rhombohedral Bi2Se3 (R-3m), Ce on Bi's site by r2SCAN+rVV10 -> Bader charge of the Ce atom (defect charge +1) 1.84 e